{"compound": "Ta3Te5S", "system": "2D sheet", "method": "DFT-LDA", "remark": "doubtful: it includes the strain energy of another functional's geometry", "mixing energy relative to isostructural TaS2 and TaTe2 sheets [meV atom⁻¹]": 7.694}